Computed values

- Ru5Sn7 (I4mm), Bi substituting for Sn (site 3 of 3), 14.3% Bi: vdW-DF3-opt1 (remark: doubtful: the average over energy may be far from the value at the Fermi level itself, and can even change the other way) density of states within about 0.4 eV of the Fermi level 0.724 states/eV per atom
- Hf₄C₂SbTe (P6̄m2), point defect Mo_Sb, 1 in 4: DFT-r2SCAN density of states within about 0.4 eV of the Fermi level 0.326 states/eV per atom
- intermetallic Ca₃PtGa₃Sn₂ (P31m), point defect V_Sn⁰, 27-atom cell, from the pure elements: r²SCAN+SOC (remark: doubtful: it includes the strain energy of another functional's geometry) formation energy 0.93 eV
- Hf₆CN₅ (P2/m), point defect C_N⁰ (site 3 of 3), 24-atom cell: r²SCAN+rVV10 density of states within about 0.4 eV of the Fermi level 0.218 states/eV per atom
- intermetallic Cu₃Sn (P6₃/mmc): MACE-MPA-0 (machine-learned potential) formation energy 0.01 eV per atom; vs experimental value: Cu3Sn (ε): formation enthalpy = -30 kJ/mol
- SiAsS, point defect V_Si⁰ in a sheet, 36-atom cell: DFT-HSE06 theoretical widest gap near the Fermi level 1.254 eV, theoretical gap between filled and empty levels 0.929 eV
- IrAsTe (P2₁3), point defect Ir_Te⁰, 48-atom cell, from the pure elements: DFT-PBEsol formation energy 3.51 eV
- Ta₄Nb₃N₇ (tantalum niobium nitride) (P6̄m2): HSEsol theoretical gap between filled and empty levels 0.000 eV
- NaLi₃Mn₂Br₄Cl₄ (Pm): HLE16 largest spin moment on one atom 4.652 μB
- Ag₃VSe₄ (silver vanadium selenide) (P4̄3m), point defect Seᵢ⁰, 32-atom cell, from the pure elements: DFT-r2SCAN formation energy 1.24 eV
- intermetallic Ta₂V₆Pd (Immm): vdW-DF2 (remark: doubtful: it includes the strain energy of another functional's geometry) energy of mixing from Ta8Pd and V8Pd in the I4/mmm structure 12.57 meV/atom
- In₆AlP₆Sb (R3m), point defect V_P⁰ (site 3 of 6), 42-atom cell: DFT-r2SCAN (remark: doubtful) net spin moment of the cell 0.111 μB, largest spin moment on one atom 0.017 μB